First-principles data

compound; symmetry; case; functional; remark; emission width at 0 K (electron capture at charge -1) [eV]; emission width at 0 K (hole capture at charge -2) [eV]
InGaZnO4 (IGZO); P2/m, No. 10; gallium vacancy complexed with a hydrogen interstitial, ordered-cation model, N↑ − N↓ equivalent to 1 μB at q = -1 and 0 μB at q = -2; HISS; "one charge is never the lowest (negative U); such values missed their lab check"; 0.50; 0.41